Calculated properties

We ran PBE on monoclinic K2FeCoSe4 (#5) and found that its net magnetic moment is 0.13 μB per atom.
We ran AM05 on tetragonal NaMnAs (#129) (remark: not the ground state) and found that its net magnetic moment is 0.63 μB per atom.
When rock-salt CeS (lattice parameters set to LaS values) is calculated with WC (remark: doubtful), the net magnetic moment is 0.40 μB per atom.
When orthorhombic Fe2Rh3Ge3 (#55) is calculated with PBE, the net magnetic moment is 0.00 μB per atom.